crystal, symmetry, functional, first-neighbor distance r(Li–I) [Å], first-neighbor distance r(Ag–I) [Å]
LiAgI2, P3m1, r2SCAN+rVV10, 2.75, 2.81